monoclinic Pd4AuBi2 in C2/m was studied in r²SCAN, where its nearest-neighbour bond length d(Pd–Au) equals 2.83 Å and its nearest-neighbour bond length d(Pd–Bi) equals 2.84 Å.